Computed values

Formula; Space group; Case; Functional; Result
CaGe₂Si₂Zr; Imm2; -; PBE; DOS near EF (about ±0.2 eV) 0.438 states/eV per atom
B2 ErZn; Pm-3m; -1% uniaxial strain along [110]; r2SCAN+D4; "DOS near EF (about ±0.2 eV) 1.255 states/eV per atom; mean Fermi velocity ⟨vF⟩ 2.443 10⁵ m/s; electron spin polarization in an energy window around EF -44.72 %; maximum local spin moment 2.780 μB; axial stress under uniaxial loading (tensile positive) -1.089 GPa"
MgSi₂; R3̄m; -0.8% uniaxial strain along [0001]; PBEsol; "DOS near EF (about ±0.2 eV) 0.272 states/eV per atom; mean Fermi velocity ⟨vF⟩ 7.897 10⁵ m/s; ΔE vs. the undeformed cell 0.380 meV/atom; axial stress under uniaxial loading (tensile positive) -0.798 GPa"
CuTlAl; Fmmm; -; r2SCAN+rVV10; DOS near EF (about ±0.2 eV) 0.359 states/eV per atom